{"compound": "cyclo[C(CH2CH3)CH(O)CHCHCH] adsorbed on Rh(100)", "method": "optB88-vdW//rev-vdW-DF2", "remark": "the same calculation in rev-vdW-DF2 missed its lab check", "reaction energy to form it from the gases CH4, H2O and H2 [eV]": 5.16}
{"compound": "freestanding Hf0.5Zr0.5O2 membrane with (-111) faces and 6 cation layers, derived from the monoclinic P21/c polymorph", "system": "Hf and Zr in alternate planes, bare, doped with 1 Ba for Hf and 1 O vacancy per 44 Å² cell, dopants in the outermost cation layer", "method": "r2SCAN+rVV10", "remark": "not checked against measurements", "site-averaged barium effective coordination number": 4.9, "average bond length around barium [Å]": 2.577, "mean Bader charge q_B of barium [e]": 1.61, "minimum distance between Ba and the oxygen vacancy [Å]": 1.76, "bond-vector change averaged over bonds far from the dopants [Å]": 0.00}
{"compound": "Si(111) with a single hydrogen atom chemisorbed on each first-layer silicon atom", "system": "etch step (*Si)GeHCl2 + H(g) → *Si• + GeH2Cl2(g) (H• breaking the last Ge-Si back bond, from the Ge side), 1.15 nm² cell", "method": "HSE06-D3(BJ)//r2SCAN+rVV10", "remark": "not checked against measurements", "energy change on adsorption of the intact reactant (negative if bound) [eV]": -0.02, "ΔE (separated reactants → separated products) [eV]": -0.44}
{"compound": "Si2H6* → 2 SiH3* step on the Ni/Si-terminated NiSi(111) surface at a precoverage of 1.7 CH2CHCH2 per nm²", "system": "1.16 nm² cell", "method": "optB88-vdW//rev-vdW-DF2", "remark": "the same calculation in rev-vdW-DF2 missed its lab check on clean surfaces' barriers; the saddle has no imaginary mode on a rigid slab; the surface itself rearranges; an earlier saddle may be higher; it binds differently on the clean surface", "transition-state energy relative to that on the clean surface, both referenced to the gas phase [eV]": -0.63}
{"compound": "amorphous indium niobium oxide (In:Nb = 5:1 in atomic ratio) with interstitial hydrogen", "system": "mean over 3 sites with 2 In + 1 Nb around the hydroxyl's O", "method": "HSE06", "remark": "a learned potential made the glass; not checked against measurements", "E_a,min (single proton hop to another O, q = +1) [eV]": 0.46}
{"compound": "Hf at an Ta site in a-TaB2", "system": "mean over sites", "method": "r2SCAN", "remark": "not checked against measurements; a learned potential made the glass", "substitutional energy with respect to bulk hafnium and bulk tantalum [eV]": -0.55}
{"compound": "cubic gold", "space_group": "Fm-3m, No. 225", "system": "Os diffusion via vacancies, on Au's site, paired with a vacancy of Au", "method": "r2SCAN", "remark": "this method missed its lab check on differences between solutes", "activation energy of diffusion with equilibrium vacancies [eV]": 1.74, "activation energy of diffusion at a fixed vacancy concentration [eV]": 1.31}
{"compound": "clean monoclinic HfO2(001)", "system": "ordered monolayer of the carboxylic acid C8H8O2 (R-COOH → RCOO* + H*, R = benzyl, H* on a surface anion)", "method": "r2SCAN+rVV10 on rev-vdW-DF2 geometries", "remark": "not checked against measurements; the surface may rebuild to a lower form; a small difference, which magnifies errors; at one density or more, includes a rearrangement of the surface", "incremental reaction energy per added molecule (2.53 → 3.79 nm⁻², negative if exothermic) [eV]": -2.5}